{"formula": "intermetallic ScIrAu2", "sg": "P4/mmm", "case": "neutral gold monovacancy (VAu), 32 atoms/cell", "xc": "DFT-r2SCAN", "near-Fermi-level density of states (DOS, window half-width ≈ 0.4 eV) [states/eV per atom]": 0.237}
{"formula": "CoPtGe2", "sg": "P21/m", "case": "Ru substituting for Co, 1 in 8", "xc": "DFT-r2SCAN", "near-Fermi-level density of states (DOS, window half-width ≈ 0.4 eV) [states/eV per atom]": 0.298}
{"formula": "La2Pt3NiGa4", "sg": "P-4m2", "case": "neutral Ga interstitial, 30-atom cell", "xc": "N12", "near-Fermi-level density of states (DOS, window half-width ≈ 0.4 eV) [states/eV per atom]": 0.617}
{"formula": "ordered Sn0.0625Ge0.6875Si0.25", "sg": "P1", "case": "neutral germanium monovacancy (VGe) (site 4 of 11), 32 atoms/cell", "xc": "DFT-PBEsol", "near-Fermi-level density of states (DOS, window half-width ≈ 0.4 eV) [states/eV per atom]": 0.167}
{"formula": "titanium cobalt palladium arsenide (Ti3Co2Pd2As4)", "sg": "Pm", "case": "neutral cobalt monovacancy (VCo) (11-fold site), 33 atoms/cell", "xc": "DFT-PBEsol", "near-Fermi-level density of states (DOS, window half-width ≈ 0.4 eV) [states/eV per atom]": 0.609}
{"formula": "yttrium silicide (Y5Si3)", "sg": "P6_3/mcm", "xc": "DFT-r2SCAN", "near-Fermi-level density of states (DOS, window half-width ≈ 0.4 eV) [states/eV per atom]": 0.562}
{"formula": "intermetallic Pt9InSn2", "sg": "P4/mmm", "case": "neutral antisite platinum on the tin sublattice (PtSn), 24 atoms/cell", "xc": "rev-vdW-DF2", "near-Fermi-level density of states (DOS, window half-width ≈ 0.4 eV) [states/eV per atom]": 0.794}
{"formula": "intermetallic TaNiPdAu", "sg": "F222", "xc": "BEEF-vdW", "near-Fermi-level density of states (DOS, window half-width ≈ 0.4 eV) [states/eV per atom]": 0.720, "TaPd2Au–TaNi2Au mixing energy (I4/mmm endmembers as reference) [meV per atom]": 32.84}